Q: What does DFT-HSE06 give for the (010) surface of YAgSi (Pnma) (8.3 Å film)?
A: The density of states N(E) averaged over approximately EF ± 0.2 eV is 0.149 states/eV per atom.

Q: What does rVV10 give for neutral antisite S on the Se sublattice (SSe) (next to 3 Mo) in Mo3NbS4Se4 (P-6m2) (supercell size: 36 atoms)?
A: The density of states N(E) averaged over approximately EF ± 0.4 eV is 0.237 states/eV per atom.